We ran r2SCAN+rVV10 on a Cl atom (bonded to Si of the surface) of reacted GeCl4 (split into Cl3Ge (on Si) and Cl (on Si)) on (OH + H)/Si(100)-(2×1) (one pair per dimer, all OH on one side of the row) (areal coverage of 0.85 per square nanometer) (remark: the surface is metastable, as it has a lower form; includes a rearrangement of the slab; other products may be lower) and found that its bond length Cl-Si (to the surface) is 2.08 Å and its height above the adsorbate-free surface's top heavy atom is -0.1 Å. When the ligand transfer F* + Si(CH3)3(NMe2) → NMe2* + SiF(CH3)3, which hands NMe2 to a top Zn atom (originally bonded to 5 F) on ZnF2(110) (surface unit cell of 1.65 nm²) is calculated with HSE06-D3(BJ)//r2SCAN+rVV10 (remark: not checked against measurements), the adsorption energy before reaction (negative if bound) is -1.46 eV, the reaction energy (from the separated reactants to the separated products) is 0.16 eV, the reaction energy (from the separated reactants to the adsorbed products, before desorption) is -0.36 eV, the desorption energy of the gaseous product is 0.52 eV and the reaction energy (from the separated reactants to the separated products, in the surface's lowest form found) is 0.10 eV. We ran rev-vdW-DF2 on the band of the Si-H stretch of SiH bonded to two Ge and Si (one mode per cell) at the reacting site after the step SiH3CH3(g) → SiH2CH3* + H* (at the two atoms of one dimer (bare Si and bare Si)) on bare Si0.5Ge0.5(001)-2×1 (2.5 nm² supercell) (remark: the product may have lower forms) and found that its harmonic wavenumber is 2065 cm-1. We ran HSE06 on P vacancy (V_P) near the heterojunction of pseudomorphic In0.5Ga0.5As with InP(001) (InP side of interface 1, depth 5.2 Å, 4 In first neighbours) (remark: one site in one model; a metastable level; this method missed its lab check; includes rebonding) and found that its vertical level above valence band of In0.5Ga0.5As (charge 0 to -1) is 1.07 eV, its relaxation energy after the vertical transition (charge 0 to -1) is 0.57 eV, its vertical level above valence band of In0.5Ga0.5As (charge -1 to 0) is 0.10 eV, its relaxation energy after the vertical transition (charge -1 to 0) is 0.40 eV and its mass-weighted displacement ΔQ between the charge states (0/-1) is 15.0 amu^½ Å. When decomposition of adsorbed Al(CH3)F2 to adsorbed AlF2 and adsorbed CH3 on the Pt(111) surface is calculated with harmonic transition-state theory on optB88-vdW//rev-vdW-DF2 (remark: the same calculation in rev-vdW-DF2 missed its lab check on barriers), the log10 of the backward rate constant in s⁻¹ (300 °C, per site at unit coverages) is 8.3 and the log10 of the reaction probability per collision from the gas (300 °C) is 0.0. When Nb on Hf's site next to S on O's site in monoclinic HfO2 (P21/c) (in its lowest form at each charge) is calculated with HSE06 (remark: the supercell may bias an open shell's anisotropy; not checked against measurements), the transition level above the valence band top at a hydrostatic volume change of -1.5% (0/-1) is 4.323 eV, the transition level above the valence band top at a hydrostatic volume change of +1.5% (0/-1) is 4.240 eV, the transition level above the valence band top at -2% biaxial strain in the (001) plane (0/-1) is 4.432 eV, the transition level above the valence band top at +2% biaxial strain in the (001) plane (0/-1) is 4.161 eV, the transition level above the valence band top at -1% strain under uniaxial stress along [100] (0/-1) is 4.323 eV and the transition level above the valence band top at +1% strain under uniaxial stress along [100] (0/-1) is 4.223 eV. We ran r2SCAN on HSE06 geometries on Ca on Ga's site next to Li on Ga's site in beta-Ga2O3 (C2/m) (charge 0, spin 1/2, on the Ga site with 4 O at a mean 1.84 Å and the Ga site with 6 O at a mean 2.00 Å, about C1 symmetry, nucleus: O with 3 Ga at 1.84 to 1.94 Å, 2.57 Å from the atom with the most spin) (remark: in a test radical the isotropic part was over 25% off the all-electron value) and found that its isotropic ¹⁷O hyperfine coupling a is -4.94 MHz and its axial ¹⁷O hyperfine coupling b (A∥ = a + 2b) is -3.03 MHz. We ran r2SCAN-D4//ωB97X-D3(BJ) on gaseous Zr(NMe2)3(O2CH) (name: tris(dimethylamido)(formato)zirconium) (remark: not checked against measurements; the ion is at best metastable) and found that its adiabatic electron affinity is -0.14 eV and its anion vertical detachment energy is 0.28 eV.